DD-PBE0 on HSE06 geometries gives a palladium atom occupying a gallium lattice site in gallium mononitride (GaN) (q = -1, S = 1, approx. Cs point group) a net spin magnetization summed over all Ga sites of 0.06 electrons, a net spin magnetization summed over all N sites of 0.78 electrons and a net spin magnetization summed over all Pd sites of 1.17 electrons.